{"compound": "Au4B", "space_group": "#166", "method": "WC", "remark": "doubtful: it includes the strain energy of another functional's geometry", "enthalpy of formation [eV/atom]": 0.30}
{"compound": "ordered Ge0.75Si0.25", "space_group": "#11", "system": "+1% (001) biaxial strain", "method": "CHGNet 0.3.0 (machine-learned potential)", "elastic strain energy [meV atom⁻¹]": 0.473, "direction-averaged in-plane stress σip (positive for tension) [GPa]": 0.299}
{"compound": "gamma-GeTe", "space_group": "Pnma", "system": "at 2 GPa", "method": "r2SCAN+rVV10", "remark": "doubtful: the k-mesh, or the interpolation on it, may be too coarse", "589 nm reflectivity [%]": 77.12, "refractive index at 589 nm": 3.494, "extinction coefficient κ (λ = 589 nm)": 6.395, "experiment": "GeTe (R3m) at ambient pressure: refractive index = 6"}
{"compound": "YbZn", "space_group": "#221", "system": "using the YbPt cell parameters", "method": "DFT (r2SCAN)", "computed bandgap energy [eV]": 0.00}
{"compound": "Ti4InN3", "space_group": "#194", "method": "WC", "computed bandgap energy [eV]": 0.00}
{"compound": "Mo3Au5", "space_group": "#25", "method": "r2SCAN-L", "density of states N(E) averaged over approximately EF ± 0.2 eV [states/eV per atom]": 0.494}
{"compound": "CdGeAs2", "space_group": "P-4m2", "system": "on the lattice of ZnGeAs2", "method": "DFT (PBEsol)", "average distance from each atom to its closest neighbor [Å]": 2.421, "average distance from the Cd site to its 4 nearest neighbors [Å]": 2.489}
{"compound": "Mg2Pt9Au", "space_group": "P4/mmm", "method": "hybrid DFT (HSE06)", "density of states N(E) averaged over approximately EF ± 0.4 eV [states/eV per atom]": 0.607, "Hill shear modulus [GPa]": 64.09, "isotropic Young's modulus in the Voigt–Reuss–Hill (VRH) scheme [GPa]": 175.0, "c11 [GPa]": 280.0, "c12 [GPa]": 190.2, "c13 [GPa]": 180.5}
{"compound": "CaPb2Te3", "space_group": "#164", "method": "PET-OMAD-S (machine-learned potential)", "c44 [GPa]": 36.28, "isotropic Poisson ratio (VRH)": 0.249, "isotropic aggregate VP [km s⁻¹]": 3.020, "shear sound speed (polycrystalline) [km s⁻¹]": 1.745, "θD from the mean sound velocity [K]": 179.8}
{"compound": "SrCaS2O8", "space_group": "#148", "system": "+1.6% axial strain along [0001] at fixed cross-section", "method": "LAK", "harmonic average of the effective mass of holes over crystal directions [mₑ]": 2.802}
{"compound": "Cr4CN", "space_group": "#119", "method": "DFT (PBEsol)", "density of states N(E) averaged over approximately EF ± 0.2 eV [states/eV per atom]": 0.896}
{"compound": "SrCuCrS3", "space_group": "#11", "system": "up-down-up-down spin configuration", "method": "LDA (VWN)+U", "largest on-site spin moment [μ_B]": 2.914, "ΔE relative to the FM-initialised state [meV per Cr atom]": 19.68}
{"compound": "LiMgPdSn", "space_group": "#93", "method": "WC", "density of states N(E) averaged over approximately EF ± 0.4 eV [states/eV per atom]": 0.290}
{"compound": "Cd4Mg3S6Se", "space_group": "#160", "method": "DFT (r2SCAN)", "harmonic average of the effective mass of holes over crystal directions [mₑ]": 0.516}
{"compound": "Cs4Au2PSb", "space_group": "#38", "method": "DFT (r2SCAN)", "bulk elastic modulus [GPa]": 17}
{"compound": "Sn3GeO8", "space_group": "Pmmm", "system": "-0.5% biaxial strain in the (010) plane", "method": "PET-OMat-S+D3(BJ) (machine-learned potential)", "elastic strain energy [meV atom⁻¹]": 0.883, "direction-averaged in-plane stress σip (positive for tension) [GPa]": -2.443}